First-principles data

When the (110) surface of tetragonal Rh4PdAl5 in P4/mmm, tetragonal (4.2 Å thin film) is calculated with HSE06, the density of states within about 0.2 eV of the Fermi level is 0.402 states/eV per atom.

When the (110) surface of tetragonal B2PAs in I-42d, tetragonal (11.5 Å thin film) is calculated with TASK, the electron affinity is 4.8 eV.

We ran HSE06 on hexagonal Nb6CuAsP in P-6, hexagonal and found that its density of states within about 0.4 eV of the Fermi level is 0.602 states/eV per atom and its highest zone-centre vibration of the computed cell is 396.0 cm⁻¹.

When the (001) surface of SrCaInN in Cmcm (9.9 Å film) is calculated with HSE06, the calculated band gap is 0.0 eV.

We ran LDA on a nanosheet of monoclinic Hf3PtS4Te4 in P2/m, monoclinic (1 monolayer) and found that its density of states within about 0.2 eV of the Fermi level is 0.282 states/eV per atom.

When the (11-20) surface of HfZrTi2N4 in R-3m (4.7 Å film) is calculated with PBEsol, the density of states within about 0.2 eV of the Fermi level is 0.561 states/eV per atom.

When a nanosheet of monoclinic TiSn3S3Se5 in Pm, monoclinic (2-layer-thick film) is calculated with r²SCAN+rVV10, the calculated band gap is 0.4 eV.

We ran HSE06 on neutral antisite Se on the Te sublattice (SeTe) in rhombohedral Pb4SSe2Te in R3m, rhombohedral (32-atom supercell, elemental reference states) (remark: doubtful: it includes the strain energy of another functional's geometry) and found that its formation energy is -0.3 eV.

We ran HSE06 on a neutral Se vacancy (VSe) (next to 3 Pb and 3 Sn) in triclinic Pb2SnSeTe2 in P1, triclinic (24-atom supercell, elemental reference states) (remark: doubtful: it includes the strain energy of another functional's geometry) and found that its formation energy is 2.3 eV.

When FeNb2O6 in C2/m is calculated with PBEsol, the magnetic moment is 0.4 μB/atom.

We ran HSE06 on Pb substituting for Na in RbNaS in P4/nmm (1 in 8) (remark: doubtful: it includes the strain energy of another functional's geometry) and found that its substitution energy is 3.3 eV.

When Cr-site Ti (TiCr) in hexagonal WMoCrC3 in P-6, hexagonal (sublattice concentration 1/6) is calculated with PBEsol+DMFT, the largest lasting moment of a d shell in the paramagnet is 0.156 μB and the largest instantaneous moment of a d shell is 1.855 μB.

We ran HSE06 on Se substituting for O in Cu2CdO4 in I41/a (12.5% Se) and found that its lattice constant a is 6.023 Å, its lattice constant c is 9.440 Å, its mean distance from the doped site to its 2 nearest neighbours is 2.250 Å and its change in volume per atom is 14.10 %.

When Ba2RhPdGa in P4/nmm is calculated with r²SCAN+SOC (remark: doubtful: it includes the strain energy of another functional's geometry), the formation energy is -0.6 eV/atom.

When the (110) surface of MnGe4Se5 in I4 (12.3 Å film) is calculated with optPBE-vdW, the electron affinity is 3.9 eV.

When trigonal CaMg5Se6 in P31m, trigonal is calculated with MS1, the electron effective mass is 0.24 m_e.